When HgMg₇O₁₈Ta₄ (space group No. 143) is calculated with r2SCAN+rVV10, the magnetic moment is 0.00 μB per atom.